{"compound": "SnClF3", "space_group": "Cmcm", "system": "at 3 GPa", "method": "PBEsol+D3(BJ)", "calculated band gap [eV]": 2.13}
{"compound": "Cd4Hg4Se7Te", "space_group": "Pmm2", "method": "LDA", "calculated band gap [eV]": 0.00}
{"compound": "C5FeO5", "space_group": "C2/c", "method": "HSE06", "calculated band gap [eV]": 4.83}
{"compound": "Pd9AuSn2", "space_group": "P4/mmm", "method": "HSE06", "calculated band gap [eV]": 0.00}
{"compound": "GdAuCu4", "space_group": "F-43m", "method": "PBEsol+SOC", "calculated band gap [eV]": 0.00}
{"compound": "Hf4Pt3Au", "space_group": "Pm", "method": "HSE06", "calculated band gap [eV]": 0.00}
{"compound": "Ag8In3Sn", "space_group": "R3m", "system": "+2% uniaxial strain along [0001]", "method": "HSE12", "calculated band gap [eV]": 0.00}
{"compound": "LaCuSb2O7Cl", "space_group": "P4/mmm", "method": "HSE12s", "calculated band gap [eV]": 0.00}
{"compound": "In4SiO8", "space_group": "C2/m", "system": "on the lattice of Y4SiO8", "method": "HSE06", "calculated band gap [eV]": 2.38}
{"compound": "ZnGa2SnO6", "space_group": "R3", "method": "PBEsol", "calculated band gap [eV]": 1.72}
{"compound": "stannite copper cadmium germanium selenide", "method": "BLYP+D3", "calculated band gap [eV]": 0.00, "lab value": "band gap = 1.29 eV (stannite, 300 K, indirect)"}
{"compound": "CaAl2As2", "space_group": "P63/mmc", "system": "on the lattice of CaTl2As2", "method": "HSE06", "calculated band gap [eV]": 0.34}